Simulation summary

A surface Hf atom (bonded to 6 O, and to Cl of the adsorbate; 1.2 Å below the adsorbate-free surface's top heavy atom; one of 2 alike) beside reacted BCl3 (split into BCl2 (on Hf and O) and Cl (on Hf)) on clean monoclinic HfO₂(001) slab (surface coverage 0.95 nm⁻²) was studied in PBEsol ΔSCF on r2SCAN+rVV10 geometries (remark: its lab check passed, but had no case like this; the surface is metastable, as it has a lower form; other products may be lower; less sure for a transition metal in a compound), where its Hf 4f7/2 chemical shift referenced to the substrate's own Hf 4f7/2 line equals 0.09 eV.